Calculated properties

compound	space group	system	functional	remark	result
gaseous C2F4	-	name: tetrafluoroethylene	r2SCAN-D4//ωB97X-D3(BJ)	this method's mean absolute error is over its lab check's limit; the ion is at best metastable	EA_ad 0.12 eV
cubic NiAl	Pm-3m	randomly located nitrogen interstitial defects (N_i), N_defects/N_sites = 6.1/100	r2SCAN on PBEsol geometries	-	electronic density of states at the Fermi energy, N(EF) 0.36 states/(eV atom)
bond scission in a free Co(SiCl3)(CO)2 molecule to form Co(CO)2 and SiCl3	-	-	r2SCAN-D4//ωB97X-D3(BJ)	not checked against measurements; the double hybrid and the other functionals disagree; a ground state's spin is unsure	bond strength (BDE, 0 K) 2.07 eV
a proton bound to O at the 180° domain wall on (010) in polar orthorhombic (Pca21) Hf0.5Zr0.5O2	-	with the tetragonal pattern kept and the polar layers in register, cations ordered in planes that alternate along c, charge +1, defect at (0.25, 0.25, 0.25) of the non-polar parent's cell, 4-fold O site, one defect per 53 Å² of wall, wall moving with oxygen staying in its cation tetrahedron	LDA on r2SCAN+rVV10 geometries	not checked against measurements	energy barrier for moving the defect-free domain wall over the same wall area 0.080 eV
pristine GaN(11-20)	-	reaction N2H4(g) → N2H3* + H* (dissociative adsorption; N2H3 goes to the Ga atom and H to the N atom) at two bonded surface atoms (bare Ga and bare N), cell area 1.14 nm²	HSE06-D3(BJ)//r2SCAN+rVV10	its k-points omit Γ, so the gap may be too wide	calculated thin-slab band gap including surface states before the reaction 3.96 eV; energy of the slab's highest occupied state with respect to vacuum prior to reaction -6.66 eV; slab ε_LUMO referenced to the vacuum level (before reaction) -2.70 eV; calculated E_gap (thin slab, incl. surface states, TS) 3.34 eV; calculated thin-slab Eg including surface states in the adsorbed-product state 3.27 eV
cubic Si	Fd-3m	under equibiaxial tensile strain in the (100) plane, relaxed along the normal	DFT-r2SCAN	-	dilatation (V − V0)/V0 at ε_biaxial = 12% 12.6 %; dilatation (V − V0)/V0 at ε_biaxial = 14% 13.6 %; dilatation (V − V0)/V0 at ε_biaxial = 16% 13.5 %; dilatation (V − V0)/V0 at ε_biaxial = 18% 11.9 %; dilatation (V − V0)/V0 at ε_biaxial = 18.5% 11.1 %; dilatation (V − V0)/V0 at ε_biaxial = 19% 10.3 %
Zn and Ti co-doped wurtzite AlN (16.7% and 16.7% of cation sites, respectively)	-	(0001) film, -3% biaxial strain, one Al32Zn8Ti8N48 SQS	DFT (LDA)	not checked against measurements	piezoelectrically stiffened longitudinal sound velocity along the c axis 9.70 km/s
deposition of NiSi2(s) from Ni(CO)4(g) and 2 SiH3N(CH3)2(g), releasing 2 HN(CH3)2(g), 4 CO(g) and 2 H2(g)	-	-	RPBE//rev-vdW-DF2	this method missed its lab check, putting depositions too far uphill	E_elec(products) − E_elec(reactants) 1.82 eV; reaction free energy at 200 °C with each gas at 1 bar -1.29 eV; reaction free energy at 300 °C with each gas at 1 bar -1.90 eV; reaction free energy at 400 °C with each gas at 1 bar -2.51 eV